First-principles data

Q: What does r²SCAN give for AlCu₆Y₁₂ (space group Im3̄)?
A: The mean atomic volume is 25.2 Å3/atom.

Q: What does r2SCAN+U give for CuFeO₄Rh (space group P4₁22)?
A: The mean atomic volume is 10.7 Å3/atom.